{"formula": "trirutile-type Ta2MgO6", "case": "(100)-oriented surface, 3 O termination above MgTa2", "xc": "r2SCAN", "displacement of surface oxygen atoms away from the middle of the slab [angstrom]": 0.07}
{"formula": "Hf2N2S", "sg": "#164", "case": "(0001)-oriented surface, a half-occupied layer of S termination above Hf", "xc": "r2SCAN", "displacement of surface sulfur atoms away from the middle of the slab [angstrom]": -0.19}
{"formula": "B2 MoW", "case": "(111)-oriented surface, a half-occupied layer of Mo termination above W", "xc": "r2SCAN", "displacement of surface molybdenum atoms away from the middle of the slab [angstrom]": -0.27}
{"formula": "hetaerolite (Mn2ZnO4)", "case": "(001)-oriented surface, a half-occupied layer of Zn termination above Mn2O4", "xc": "r²SCAN+U", "displacement of surface zinc atoms away from the middle of the slab [angstrom]": -0.79}